First-principles data

We ran r2SCAN on HSE06 geometries on the point defect C_i in α-quartz silicon dioxide (charge -1, spin 1/2, about C1 symmetry, nucleus: O with 2 Si at 1.62 to 1.63 Å, 2.76 Å from the atom with the most spin) (remark: in a test radical the isotropic part was over 25% off the all-electron value) and found that its ¹⁷O isotropic hyperfine coupling constant is -5.23 MHz and its anisotropic ¹⁷O hyperfine coupling constant b (A∥ = a + 2b) is -2.52 MHz.
We ran ωB97X-D3(BJ) on gaseous SnH2(NMe3)⁺ (doublet, cation of: dihydrido(trimethylamine)tin) and found that its net Hirshfeld charge on the Sn atom is 0.54 e, its Hirshfeld partial charge of each terminal H ligand at the Sn center is -0.04 e, its Hirshfeld charge on the trimethylamine ligand is 0.53 e, its Hirshfeld Nα − Nβ for the Sn atom is 0.75, its Hirshfeld spin density on each terminal H of the central Sn atom is 0.09 and its Hirshfeld spin population on the trimethylamine ligand is 0.08.
We ran LDA on P42/nmc tetragonal HfO2, Ca on 6.25% of cation sites, compensating O vacancies on 3.12% of O sites (Hf30Ca2O62 SQS supercell, one configuration, matched to the polar phase's (001) plane at -2% biaxial strain, own lowest-energy orientation) (remark: the same calculation in r2SCAN+rVV10 missed its lab check; the tetragonal cell is distorted, and is tetragonal only on average) and found that its one third of the trace of the static dielectric tensor at fixed strain is 25.0, its static κ normal to the film at fixed strain, in-plane fourfold axis is 27.1, its ε_min^S (static, smallest principal value) is 23.3, its intermediate principal static dielectric constant (strain-clamped) is 23.7 and its ε_max^S (static, largest principal value) is 28.0.
When the etch step CH3F(g) → CH3 (on 1 O) + F (on 1 Hf) (CH3F breaking its C-F bond) on unmodified (-111) face of monoclinic-phase HfO2 (lateral cell area of 1.31 nm²) is calculated with ωB97M-V//r2SCAN+rVV10 (remark: not checked against measurements), the reaction barrier with respect to the adsorbed reactant is 1.61 eV, the TS energy relative to separated reactants is 0.80 eV and the reverse barrier is 2.91 eV.